{"compound": "I23 Bi12SiO20 (110) grown on P42/nmc ZrO2 (100)", "method": "r2SCAN+rVV10", "W_sep [J/m2]": 1.44, "shortest nearest-neighbor distance across the interface [Å]": 2.09, "interface dipole potential [eV]": -0.341}